DFT results

Crystal	Symmetry	Case	Functional	Remark	DOS near EF (about ±0.4 eV) [states/eV per atom]
TiAg₂F₈	P3̄m1, trigonal	-	r2SCAN meta-GGA	-	0.139
ordered Hf₀.₂₅Zr₀.₇₅TiN	Pm, monoclinic	neutral Zr self-interstitial, supercell of 24 atoms	GGA-PBEsol	doubtful: the average over energy may be far from the value at the Fermi level itself, and can even change the other way	0.537